{"formula": "lithium calcium arsenide LiCaAs", "sg": "Pnma", "xc": "HSE06 hybrid DFT", "calculated electronic band gap [eV]": 1.84}
{"formula": "CoBiS2", "sg": "C2/m", "xc": "HSE06 hybrid DFT", "calculated electronic band gap [eV]": 0.00}